Calculated properties

crystal  system  functional  remark  electronic adsorption energy ΔE_ads, exothermic negative [eV]
SiH₄ on hydroxyl-covered monoclinic HfO₂ (1̄11) with μ1-OH, bridging OH and H₂O densities of 2.3, 2.3 and 2.3 nm⁻², respectively  coverage 0.76 per nm², intact  ωB97M-V//r2SCAN+rVV10  not checked against measurements  -0.41